Sc₂GeTe₄ (No. 119), (1 0 0)-oriented surface, 5.8 Å film; HSEsol; calculated direct gap Eg,dir 1.835 eV